Simulation summary

[DFT-r2SCAN] magnesium cobalt copper carbide (Mg2Co3Cu3C2) [#115]: a-axis lattice constant = 3.830 angstrom, cell parameter along the c axis = 7.604 angstrom, mass per unit volume = 6.553 g/cm³, average nearest-neighbor distance ⟨d_NN⟩ = 2.053 angstrom, minimum first-shell distance around Mg = 2.621 angstrom, d_max from Mg to its first coordination shell = 2.777 angstrom